First-principles data

Formula & Space group & Case & Functional & Remark & Formation energy from the elements [eV/atom] & experimental value \\
\hline
HfGeSe4 & I41/a & - & SevenNet-l3i5 (machine-learned potential) & - & -0.65 & - \\
Sn8Pb & I4/mmm & - & HSE06 hybrid DFT & - & 0.15 & - \\
NiRu3Ge4 & Pm, no. 6 & - & r2SCAN meta-GGA & - & -0.26 & - \\
tetraindium triselenide (In4Se3) & R-3m, no. 166 & - & DFT (PBEsol) & - & -0.38 & - \\
AuSnSb & P3m1 & - & DFT (PBEsol) & - & -0.12 & - \\
InSr4Si3 & Pmm2, no. 25 & - & r2SCAN meta-GGA & - & -0.53 & - \\
CoScC2 & P4/nmm, no. 129 & - & HSE06 hybrid DFT & doubtful: it includes the strain energy of another functional's geometry & -0.23 & - \\
ordered Sr0.25Ca0.75O & Pm-3m, no. 221 & - & SCAN+rVV10 & - & -3.22 & - \\
SnHgCuAuTe4 & I-4, no. 82 & - & DFT (PBEsol) & - & -0.11 & - \\
Au2GeO3 & Imm2 & - & r2SCAN meta-GGA & - & -0.57 & - \\
Y4Sc3BN8 & P3m1, no. 156 & - & PET-OMAD-S (machine-learned potential) & - & -1.43 & - \\
BiAg2ScS4 & P2/m, no. 10 & - & DFT (PBEsol) & - & -0.71 & - \\
CdAg2SiSTe3 & P1, no. 1 & P1 ordering, 50% unlike pairs & DFT (PBEsol) & - & -0.18 & - \\
silicon disulfide (SiS2) & Pa-3, no. 205 & - & rVV10 & - & -0.23 & SiS2 (Ibam): formation enthalpy = -250.6 kJ/mol (298 K) \\
ordered Ca0.5Ba0.5InCl3 & R3, no. 146 & - & AM05 & - & -1.88 & - \\
Pt9MnHf2 & P4/mmm, no. 123 & - & AM05 & doubtful: it includes the strain energy of another functional's geometry & -0.84 & - \\